When In1 Sr4 Zn1 in P4/mmm (+1.2% uniaxial deformation along [001]) is calculated with SevenNet-0 (machine-learned potential) (remark: without LO-TO splitting), the top optical phonon is 86 cm⁻¹. When aluminum tetraoxycarbide in Cmc21 (+2.25% uniaxial deformation along [001]) is calculated with CHGNet 0.3.0 (machine-learned potential) (remark: without LO-TO splitting), the top optical phonon is 804 cm⁻¹. When CrCuTe4 in P2/m (-3% biaxial strain in the (100) plane) is calculated with DFT (PBEsol) (remark: without LO-TO splitting), the top optical phonon is 259 cm⁻¹. When Ag1 Cd1 Na1 Si1 Te4 in I-4 is calculated with PET-OMat-S (machine-learned potential) (remark: without LO-TO splitting), the top optical phonon is 333 cm⁻¹. When Cl6 Cs1 Mg1 Rh1 in P312 is calculated with BEEF-vdW (remark: without LO-TO splitting), the top optical phonon is 316 cm⁻¹. When As4 Rh4 S1 Te3 in Cm (at the lattice parameters of Rh4As4Se3S) is calculated with MACE-MPA-0 (machine-learned potential) (remark: without LO-TO splitting), the top optical phonon is 317 cm⁻¹. We ran rVV10 on Mo1 S4 Zr1 in Pm (remark: without LO-TO splitting) and found that its top optical phonon is 368 cm⁻¹. We ran DFT (r2SCAN) on ordered InSb0.75P0.25 in Cm (at the lattice parameters of In4As3P) (remark: without LO-TO splitting) and found that its top optical phonon is 360 cm⁻¹. We ran PET-OMat-S (machine-learned potential) on Si6MoWCo4 in I4/mmm (remark: without LO-TO splitting) and found that its top optical phonon is 358 cm⁻¹. We ran DFT (PBEsol) on Ag1 Cu4 Li5 in Cmmm (remark: without LO-TO splitting) and found that its top optical phonon is 449 cm⁻¹. When Heusler MnCo2Ge (+1.6% strain along the [111] axis, no transverse cell relaxation) is calculated with MACE-MPA-0 (machine-learned potential) (remark: without LO-TO splitting), the top optical phonon is 228 cm⁻¹. When Pd1 Pt1 Ta2 in Cmmm (+0.5% (001) biaxial strain) is calculated with DFT (r2SCAN) (remark: without LO-TO splitting), the top optical phonon is 198 cm⁻¹.